Compound	Symmetry	Case	Method	Result
(0 1 0)-oriented InGaAs$_2$ surface	Cm	thickness t = 10.4 Å	r2SCAN+D3(BJ)	electron affinity χ 4.05 eV
ZrO2	-	(100) film, about 8 Å thick, with S for the outermost O	HSE06@PBE	electron affinity χ 4.65 eV
Ga$_3$SeS$_2$	C2/m	atomically thin sheet, 1L nanosheet	r2SCAN+rVV10	IP 6.28 eV
rutile MgF2	P42/mnm	Au substituting for Mg, 1 in 8	PBE+D3(BJ)	total spin moment per cell 1 μ_B; largest single-site spin moment (m$_{max}$) 0.667 μ_B